the reaction N2H4* → NH2NH* + H* on Ru(0001) precovered with 3.1 Me-amd per nm², 1.59 nm² cell, Me-amd: N,N'-dimethylacetamidinate; rev-vdW-DF2 (remark: this method missed its lab check on clean surfaces' barriers; the clean surface's cell may differ in width); energy of the transition state less that on the clean surface, both relative to the gas 0.96 eV